Q: What does GGA-PBEsol give for ZrFe2Ge (Fm-3m)?
A: The bulk modulus is 210 GPa.

Task: estimate the r²SCAN result for BeHg3SeTe3 (Amm2).
Answer: bulk modulus 46 GPa

Q: What does GGA-PBEsol give for TaIr5 (C2/m) (cell parameters taken from TaPt5)?
A: The bulk modulus is 276 GPa.

Q: What does MACE-MPA-0 (machine-learned potential) give for SrPd3B (Imma)?
A: The bulk modulus is 69 GPa.

Task: estimate the GGA-PBEsol result for CrTi3C2N2 (P3m1).
Answer: bulk modulus 279 GPa

Task: estimate the PET-OMat-S (machine-learned potential) result for Sc5SbBi4 (Immm).
Answer: bulk modulus 58 GPa

Task: estimate the r²SCAN result for Bi2AlS4Cl (C2/m).
Answer: bulk modulus 32 GPa

Q: What does GGA-PBEsol give for Ti2Co3Al (P4/mmm)?
A: The bulk modulus is 180 GPa.

Q: What does rVV10 give for V5CuFe4 (P4/mmm)?
A: The bulk modulus is 206 GPa.

Task: estimate the PET-OMat-S (machine-learned potential) result for Nb3W6Mo2 (C2/m).
Answer: bulk modulus 254 GPa

Task: estimate the GGA-PBEsol result for Ti4InAs3 (P6_3/mmc).
Answer: bulk modulus 111 GPa

Q: What does MACE-MPA-0 (machine-learned potential) give for HfSb2 (Pnma)?
A: The bulk modulus is 99 GPa.